Formula & Space group & System & Theory & Remark & Result \\
\hline
NiCu$_{5}$(010) & Amm2 & 6.3 Å film & EAM (force field) & - & E$_{surf}$ 2.30 J m⁻² \\
SrPb2Te3 & P-3m1 & - & GGA-PBEsol & - & lowest Γ-point phonon frequency excluding acoustic modes (imaginary reported as negative) 45.54 cm⁻¹ \\
LiAuS$_{2}$(110) & C2/m & 12.6 Å film & HSE & - & calculated VBM–CBM gap 1.59 eV \\
WSTe & - & ultrathin sheet & HSE & - & E$_{vac}$ − E$_{VBM}$ 5.34 eV \\
LaZn$_{2}$In & Pmma & Ge substituting for In, 1 in 8 & BEEF-vdW & - & density of states within about 0.4 eV of the Fermi energy 0.543 states/eV per atom \\
BaH2Cu3V2O10 & C2/m & P substituting for O (site 1 of 4), 1 in 20 & GAM & not the ground state; doubtful: the moment doesn't fit the electron count, so bands are partly filled on this k-mesh & total spin moment per cell 2.097 μ_B; maximum spin magnetic moment on a single atom 0.468 μ_B \\
Ba$_{2}$PbF$_{6}$(100) & Immm & 6.4 Å film & HISS & - & calculated VBM–CBM gap 6.59 eV \\
MnZnGa2 & P4/mmm & Hg substituting for Zn, 1 in 8 & mBEEF & doubtful: it includes the strain energy of another functional's geometry & substitution energy 0.81 eV \\
MgY2ScC & P4/mmm & Cd substituting for Sc, 1 in 6 & HSE & - & density of states within about 0.4 eV of the Fermi energy 0.606 states/eV per atom \\
SrGaBi(010) & Pnma & 9.7 Å film & vdW-DF3-opt1 & doubtful: it includes the strain energy of another functional's geometry & E$_{surf}$ 0.71 J m⁻² \\
InMnF$_{3}$(100) & C2/m & 10.8 Å film & HISS & not the ground state & calculated VBM–CBM gap 3.46 eV \\
TiMoC$_{2}$ & R$\bar{3}$m & vanadium substituting for Mo, 1 in 7 & r²SCAN & - & substitution energy -1.04 eV \\